First-principles data

compound	space group	system	functional	result
As2Se3	C2/m, No. 12	Sb-on-As substitution, 4i lattice site, nearest-neighbour shell of 3 Se atoms, mean separation 2.47 Å	HSE06	distance from the Sb atom to its nearest neighbour, Se (charge 0) 2.58 Å; displacement of the Sb atom from the lattice site (charge 0) 0.21 Å
cristobalite-like GeSe2	I-42d, No. 122	Sb-on-Ge substitution	DD-RSH-CAM	distance from the Sb atom to its nearest neighbour, Se (charge +1) 2.49 Å; displacement of the Sb atom from the lattice site (charge +1) 0.01 Å; distance from the Sb atom to its nearest neighbour, Se (charge 0) 2.56 Å; displacement of the Sb atom from the lattice site (charge 0) 0.33 Å; distance from the Sb atom to its nearest neighbour, Se (charge -1) 2.62 Å; displacement of the Sb atom from the lattice site (charge -1) 0.60 Å